Simulation summary

Within r²SCAN ΔSCF on r²SCAN+rVV10 geometries, a C atom (bonded to N and 3 C) of intact adsorbed Ta(NtBu)(NEt2)3 on clean (0001) face of Al2O3 in the alpha phase (coverage 0.73 per nm²) (remark: its lab check passed, but had no case like this; partly dissociated, with a bond stretched by over 18%) is found to have a BE(C 1s) relative to E_vac of the surface prior to adsorption (single-line experimental calibration) of 291.50 eV.
Within HSE06 ΔSCF on r²SCAN+rVV10 geometries, a C atom (in C3H9O2Si; bonded to 3 H and O; one of 2 alike) of the adsorbed product of the step O-H* + SiMe(OMe)3 → O-SiMe(OMe)2* + MeOH on (101)-oriented α-cristobalite SiO2 with a single-silanol surface concentration of 4.9 × 10¹⁴ cm⁻² (coverage 0.61 per nm²) (remark: its lab check passed, but had no case like this; the product may have lower forms) is found to have a BE(C 1s) relative to E_vac of the surface prior to adsorption (single-line experimental calibration) of 292.45 eV.